[transition-state theory on optB88-vdW//r2SCAN+rVV10 (no better than guessing on published processes)] disordered RuO2 layer on Ru(0001), with 3.8 OH per nm² (a model of ruthenium's native oxide) versus amorphous Si3N4 with 4.3 NH2 and 4.3 NH per nm², initial uptake of tris(acetylacetonato)ruthenium with no inhibitor, under 10 Pa of precursor (remark: r2SCAN+rVV10 missed its lab check on sticking probabilities; first steps on ideal surfaces, not a film's selectivity; one patch of a glass that a learned potential made; the slab has a lower form; this approach missed its lab check on selectivity; uptake on oxidised Ru may be too low): base-10 logarithm of the oxidized-Ru-to-Si3N4 uptake rate ratio at 250 °C = 7.3, base-10 logarithm of the oxidized-Ru-to-Si3N4 uptake rate ratio at 350 °C = 6.0